According to LAK on r2SCAN geometries, a Zn atom (bonded to 5 O; 3.57 Å from the defect) at interstitial H (charge +1; as a hydroxyl; nearest metals Ga at 2.4 Å, Zn at 2.5 Å, In at 2.9 Å, Zn at 3.0 Å and Ga at 3.3 Å) in amorphous InGaZnO4 generated with a cooling rate of 3 K/ps (remark: such values missed their lab check; a learned potential made the glass; the sign means little, as η is near 1) has a ⁶⁷Zn NMR quadrupolar coupling parameter C_Q of 19.0 MHz.
According to DFT (r2SCAN), the magnesium-tin pair (MgHf–SnHf) in monoclinic HfO2 [P2_1/c] (lowest-energy configuration for each charge state) (remark: not checked against measurements) has a P_min (q = 0), lowest principal value of the elastic dipole tensor Pij (P > 0 for expansion) of -5.4 eV, an intermediate eigenvalue of the elastic dipole tensor in charge state 0 (positive for lattice expansion) of -1.2 eV and a maximum eigenvalue of the elastic dipole tensor Pij for q = 0 (positive = expansive) of 5.5 eV.
According to PW6B95-D3(BJ)//ωB97X-D3(BJ), the reactant complex of the gas-phase reaction Al(CH3CH(CH3)O)(CH3)2 + Si(NH2)(OSiH3)3 → Al(CH3CH(CH3)O)(CH3)(NH2) + Si(CH3)(OSiH3)3 (singlet; second reactant: a molecular model of an amino group on oxide; surface modeled: silicon oxynitride) (remark: not checked against measurements) has an enthalpy minus the summed enthalpies of the isolated reactants, all at 298 K of -118.8 kJ mol⁻¹.
At the HSE06-D3(BJ)//r2SCAN+rVV10 level, the etch step (*O)SiF3 + F2(g) → *OF + SiF4(g) (F2 breaking the last Si-O back bond; once the site has reacted with 1 HF) on OH-terminated α-quartz SiO2(0001) (geminal silanols, 9.7 OH/nm²) (1.44 nm² supercell) (remark: not checked against measurements) shows a reaction energy from separated reactants to separated products of -0.79 eV.
According to DFT (r2SCAN), La_Hf in the TiN(001)/a-HfO2/TiN(001) stack (d = 2.5 Å from the electrode's outermost plane, interface 1, 1 N + 5 O coordination, 8.6×10¹³ cm^-2) (remark: one site in one model; includes a wider rearrangement of the stack; another form of the defect shifts it differently; only its sign was checked against measurements) has a shift in electron barrier height (positive if the EWF increases) of 0.38 eV.
At the hybrid DFT (HSE06) level, an As dangling bond (backed by two Ga and one As) with O in place of the As near the interface of Al2O3 on As-terminated GaAs(001) (1.2 Å into the GaAs from interface 2, the lower As-terminated (001) face of GaAs against Al2O3) (remark: one site in one model; the defect moves or rebonds away from this site; a nearby site is lower; a lower state of another sort isn't counted; includes a wider rearrangement of the stack; this method missed its lab check) shows a defect transition level (+1/0) above EV of GaAs of 0.04 eV.
At the RPBE//rev-vdW-DF2 level, the reaction SiH2I2* → SiH2I* + I* on Si-terminated TaSi2(10-12) precovered with 7.9 Br per nm² (1.53 nm² cell) (remark: the surface itself rearranges; the layer rearranges into a higher form than its reference, and a lower one may exist; an adsorbed state may be short-lived; the layer has a lower arrangement that the search missed; may include a further rebuilding of the surface; only an estimate, as no saddle converged) shows a reverse reaction barrier with respect to separately adsorbed products of 1.93 eV.
According to r2SCAN+rVV10//rev-vdW-DF2, the reaction MoOCl4* → MoCl4* + O* on Mo(321) precovered with 5.4 Si per nm² (1.11 nm² cell) (remark: the same calculation in rev-vdW-DF2 missed its lab check on clean surfaces' barriers; the barrier may be too high, as the path starts above the reactants' lowest state; further bonds break past the saddle) has a transition-state energy referenced to the vapour-phase reactant of -4.26 eV.
At the DD-RSH-CAM level, a ruthenium-on-lanthanum substitution (RuLa) in rhombohedral perovskite LaAlO3 (remark: less sure for a partly filled d or f shell; r2SCAN misplaces the host's 4f levels; a charge may not be stable; the host's gap may be too wide) shows a (2-/3-) thermodynamic transition level above the valence band edge of 6.39 eV and a (2-/3-) thermodynamic transition level below the conduction band edge of 0.02 eV.
At the PBE0-D3(BJ) on r2SCAN+rVV10 geometries level, the reaction Al-N + CH3OH → Al-OCH3 + H-N of one molecule with one Al-N bond in AlN in the amorphous state (at one 1.9 Å bond picked for a low transition state, with the attacked Al bonded to 4 N, and the leaving N to 5 Al at angles of 85°, 96°, 104° and 133° to the bond) (remark: a learned potential made the glass) shows a computed Γ-point band gap of the cell before the molecule is introduced of 4.14 eV and a computed supercell band gap at Γ with the unreacted molecule nearby of 4.27 eV.
According to ωB97X-D3(BJ), the homogeneous gas-phase protolytic reaction between Ni(CH2CHCH2)2 and PH3 producing Ni(CH2CHCH2)(PH2) and CH3CHCH2 has a Δ‡S at 298 K and 1 bar (singlet PES, referenced to separated reactants) of -142.1 J/(mol K) and a ZPE correction to the singlet barrier height measured from the isolated reactants of 2.5 kJ mol⁻¹.
At the DD-r2SCAN level, the hafnium-vacancy pair (HfSi–VN) in β-Si3N4 (lowest-energy configuration for each charge state) (remark: not checked against measurements) shows a defect relaxation volume for q = 0 of 6.6 Å³.
According to HSE06 on r2SCAN geometries, an H atom (of a hydroxyl; nearest O at 0.986 and 1.75 Å; its O has In at 2.19 Å (which has 6 O), In at 2.23 Å (5 O), In at 2.23 Å (5 O)) at interstitial H (charge +1; as a hydroxyl; nearest metals Zn at 2.3 Å, In at 2.6 Å, In at 2.7 Å, In at 2.7 Å and In at 2.8 Å) in amorphous indium zinc oxide with an atomic In:Zn ratio of 2:1 (remark: such values missed their lab check, which had only other elements; a learned potential made the glass; the structure isn't a minimum in HSE06) has a nuclear quadrupole coupling constant C_Q of ²H of 0.226 MHz and a η (EFG) of 0.05.
At the HSE06 on r2SCAN geometries level, a Ga atom (bonded to 4 O; 3.95 Å from the defect) at an O vacancy (charge 0; the missing O was bonded to 1 In and 2 Ga; nearest metals Ga at 1.3 Å, Ga at 1.4 Å, In at 2.6 Å, Ga at 3.3 Å and In at 3.7 Å) in amorphous indium gallium oxide with an atomic In:Ga ratio of 1:5 (remark: such values missed their lab check; a learned potential made the glass) shows a ⁷¹Ga quadrupolar coupling constant C_Q of 25.6 MHz.
According to r2SCAN+rVV10, rutile TiO2 ((101) film clamped to the lattice of SnO2, space group P1) (remark: not checked against measurements) has a proportion of the valence band edge derived from oxygen states of 0.95, a proportion of the valence band edge derived from titanium states of 0.05, a normalized projection of the CBM onto Ti atoms of 0.95 and a normalized projection of the CBM onto O atoms of 0.05.
According to RPBE, Cu diffusion along the coincidence interface of Ru(0001) with Ti(0001) (CSL-type match of 16:13 surface cells, in-plane rotation 13.9°, Ti strain 2.2% and 2.2%) (remark: the same calculation in r2SCAN missed its lab check; an idealized interface; metastable, as the host can rebuild around the defect) has an energy change on segregation from the lowest-energy site in bulk Ru (negative if energetically favourable) of -0.55 eV.
According to DFT (r2SCAN), a Zn atom (bonded to 5 O; 3.64 Å from the defect) at interstitial H (charge -1; as a hydroxyl; nearest metals Zn at 2.5 Å, Zn at 2.5 Å, Zn at 3.3 Å, Zn at 3.4 Å and Zn at 3.6 Å) in amorphous gallium zinc oxide with an atomic Ga:Zn ratio of 1:5 (remark: not checked against measurements; a learned potential made the glass; it may ionize in a larger cell; metals trap two of the electrons, and in HSE06 such forms are almost never as stable as charge +1; without the cell's charged background, about 0.2 eV higher per unit of positive charge; with the core hole its sign may differ) has a Zn 1s binding energy shift in the initial-state approximation, relative to the Zn mean in the pristine film of 0.29 eV and a change in the atom's initial-state Zn 1s binding energy on introducing the defect of 0.01 eV.
According to r2SCAN+rVV10, the reaction H* + H* → H2(g) (recombinative desorption) at two bonded surface atoms (In-H and P-H) on otherwise bare InP(110) (surface cell area 1.47 nm²) has a transition-state Bader charge of the reacting P atom of -0.78 e and a transition-state Bader charge of the reacting In atom of 0.96 e.
At the HSE06 on r2SCAN geometries level, an In atom (with a share of the trapped electrons; neighbours O at 2.08, 2.20, 2.24 and 2.25 Å; nearest metal Zn at 2.71 Å; 2.08 Å from the defect) at an O vacancy (charge 0; the missing O was bonded to 3 In and 1 Zn; nearest metals Zn at 1.6 Å, In at 2.1 Å, In at 2.3 Å, In at 2.8 Å and In at 2.9 Å) in non-crystalline In–Ga–Zn oxide with [In]:[Ga]:[Zn] = 5:1:6 (remark: such values missed their lab check, which had only other elements; a learned potential made the glass) shows a ¹¹⁵In C_Q of -259 MHz and a η (EFG) of 0.71.
At the LAK on r2SCAN geometries level, an O atom (bonded to 2 Ga; to 3 Ga without the defect; 3.97 Å from the defect) at interstitial H (charge -1; as a hydroxyl; nearest metals Ga at 2.4 Å, Ga at 2.6 Å, Ga at 2.6 Å, Ga at 2.7 Å and Ga at 2.8 Å) in Ga2O3 in the amorphous state (remark: such values missed their lab check; a learned potential made the glass; metals trap two of the electrons; includes a lasting rearrangement of the glass) shows a ¹⁷O quadrupole coupling C_Q (eQV_zz/h) of -4.32 MHz.
According to r2SCAN on r2SCAN+rVV10 geometries, one HF molecule in amorphous GeS2 (remark: not checked against measurements; a learned potential made the glass) has a dissolution energy at the most favourable site (referenced to the free gas, negative for binding, 5-cell median) of -0.36 eV.
At the one-shot HSE06 on r2SCAN+rVV10 orbitals and geometries level, an unsupported (10-10)-oriented slab of 5 cation layers from the P-3m1 hexagonal polymorph of La2O3 (orientation given in the axes of a 3.9 × 3.9 × 6.1 Å cell, both faces clean) (remark: not checked against measurements; the k-mesh can miss a band edge) shows an ionization energy of the surface with the higher vacuum level of 5.67 eV, an IP (surface with the lower vacuum level) of 5.64 eV, an electron affinity of the surface with the higher vacuum level of 1.41 eV, an electron affinity Eea of the termination with the lower vacuum energy of 1.38 eV and a computed bandgap energy (counting any surface states) of 4.26 eV.
According to binary-encounter-Bethe (BEB) theory on G0W0 levels//ωB97X-D3(BJ), gaseous BOF (name: fluorooxoboron) (remark: not checked against measurements) has a Maxwellian-averaged ionization rate coefficient at an electron temperature of 2 eV of 1.9e-17 m³/s, a Maxwellian-averaged ionization rate coefficient at an electron temperature of 3 eV of 2.7e-16 m³/s, a Maxwellian-averaged ionization rate coefficient at an electron temperature of 5 eV of 2.7e-15 m³/s and a Maxwellian-averaged ionization rate coefficient at an electron temperature of 10 eV of 1.9e-14 m³/s.
At the transition-state theory on RPBE with r2SCAN+rVV10's prefactor level, an isolated W adatom on Ru(0001) with 25% Ir in the top layer (remark: not checked against measurements; the added element's arrangement is assumed) shows a single-path hopping rate in the most favorable direction at 25 °C of 6.4 s⁻¹, a single-path hopping rate in the most favorable direction at 100 °C of 1400 s⁻¹, a single-path hopping rate in the most favorable direction at 250 °C of 620000 s⁻¹ and a single-path hopping rate in the most favorable direction at 400 °C of 1.8e+07 s⁻¹.